Simulation summary

DFT (r2SCAN) predicts that rhombohedral Tc₂LaKO₆ (R32, no. 155) has a volume of 12.3 Å³ per atom.